Calculations on ordered InP0.5As0.5 (P-4m2, No. 115) ((110) biaxial strain, ε = +1.6%) with DFT-PBEsol yield an εzz (z normal to the (110) plane) of -1.773 %.
Calculations on Ru2GeSi (P4/mmm) (-1% biaxial strain in the (110) plane) with DFT (r2SCAN) yield an εzz (z normal to the (110) plane) of 1.028 %.
Calculations on ordered Hg0.5Zn0.5Al3 (P4/mmm, No. 123) ((110) biaxial strain, ε = -2.4%) with DFT (r2SCAN) yield an εzz (z normal to the (110) plane) of 2.557 %.
With DFT-PBEsol, we obtain for anatase TiO2 (I41/amd) (+1% biaxial strain in the (110) plane) an εzz (z normal to the (110) plane) of -1.092 %.
Calculations on HfZr2NbO8 (P-4m2, No. 115) ((110) biaxial strain, ε = -2%) with DFT-PBEsol yield an εzz (z normal to the (110) plane) of 0.984 %.
Calculations on lutetium nickel borocarbide (LuNi2B2C) (I4/mmm, No. 139) ((110) biaxial strain, ε = +1%) with DFT-PBE yield an εzz (z normal to the (110) plane) of -0.564 %.
With DFT-PBEsol, we obtain for TiVO4 (I-4m2, No. 119) ((110) biaxial strain, ε = -2.4%) an εzz (z normal to the (110) plane) of 2.477 %.
With DFT-PBEsol, we obtain for LiMg14SbO16 (P4/mmm) (-0.75% biaxial strain in the (110) plane) an εzz (z normal to the (110) plane) of 0.396 %.
Calculations on rutile iridium oxide ((110) biaxial strain, ε = -1%) with DFT (r2SCAN) yield an εzz (z normal to the (110) plane) of 0.560 %.
With DFT-PBE, we obtain for Co2GaAl (P4/mmm) (+1% biaxial strain in the (110) plane) an εzz (z normal to the (110) plane) of -0.681 %.
Calculations on AlCu (P4/mmm, No. 123) ((110) biaxial strain, ε = +2%) with DFT-PBE yield an εzz (z normal to the (110) plane) of -1.120 %.
With DFT-PBEsol, we obtain for Nd2NiO4 (I4/mmm, No. 139) ((110) biaxial strain, ε = -2%) an εzz (z normal to the (110) plane) of 1.197 %.